| compound | symmetry | system | method | remark | result |
|---|---|---|---|---|---|
| Pd | - | -3% biaxial strain in (110), no Poisson relaxation | PBE | - | density of states within about 0.2 eV of the Fermi level 2.079 states/eV per atom; mean Fermi velocity 2.985 10⁵ m/s; energy relative to the unstrained cell 34.78 meV/atom; mean in-plane stress, positive in tension -13.66 GPa |
| orthorhombic Al4Sb3As | Amm2, #38 | ε_biax = +0.8% in the (001) plane | PBE | - | lattice constant a 4.357 Å; lattice constant b 8.712 Å; lattice constant c 12.12 Å; density 3.958 g/cm³; mean distance to the nearest neighbour 2.606 Å; shortest distance from Al to its first shell of neighbours 2.543 Å |
| monoclinic tantalum tungsten molybdenum phosphide (TaWMo2P4) | Cm, #8 | - | SevenNet-0 (machine-learned potential) | - | bulk modulus 216 GPa |
| trigonal intermetallic InTlBi2 | P3m1, #156 | - | HSE06 | - | computed band gap 0.00 eV |
| orthorhombic yttrium scandium indium nitride (YSc2InN4) | Pmm2, #25 | ε_biax = +2.4% in the (001) plane | PBE | - | volume 13.1 Å³/atom |
| NiAl7 | I4/mmm | +2.4% biaxial strain in the (001) plane | PET-OMAD-S (machine-learned potential) | without LO-TO splitting | highest zone-center phonon frequency 348 cm-1 |
| gallium antimonide (GaSb) | - | - | PBE | - | volume 30.0 Å³/atom |
| BaMnO3 | R3m | +1.5% biaxial strain in the (0001) plane | PBEsol | - | mean electron effective mass 2.55 m_e |